First-principles data

[r2SCAN] amorphous InGaZnO4 of low density (4.75 g/cm³), In atom (bonded to 5 O; 2.80 Å from the defect) at interstitial H (charge +1; as a hydroxyl; nearest metals Ga at 2.6 Å, In at 2.8 Å, Ga at 2.9 Å, Zn at 3.0 Å and Zn at 3.4 Å) (remark: such values missed their lab check, which had only other elements; a learned potential made the glass): quadrupole coupling C_Q of ¹¹⁵In = 194 MHz, field-gradient asymmetry η = 0.26
[r2SCAN] non-crystalline In-Ga oxide of metal composition In:Ga = 3:1, In atom (bonded to 5 O at 2.05 to 2.23 Å), defect-free, quenched sample 1 (remark: such values missed their lab check, which had only other elements; a learned potential made the glass; the sign means little, as η is near 1): quadrupole coupling C_Q of ¹¹⁵In = -120 MHz, field-gradient asymmetry η = 0.98
[r2SCAN] amorphous phase of In-Ga-Zn-O with 3:1:2 cation stoichiometry, In atom (bonded to 5 O at 2.09 to 2.25 Å), defect-free, quenched sample 5 (remark: such values missed their lab check, which had only other elements; a learned potential made the glass): quadrupole coupling C_Q of ¹¹⁵In = 176 MHz, field-gradient asymmetry η = 0.51
[r²SCAN with semicore states] amorphous phase of In-Ga-Zn-O with 2:1:1 cation stoichiometry, In atom (bonded to 6 O at 2.08 to 2.34 Å), defect-free, quenched sample 2 (remark: such values missed their lab check, which had only other elements; a learned potential made the glass): quadrupole coupling C_Q of ¹¹⁵In = -165 MHz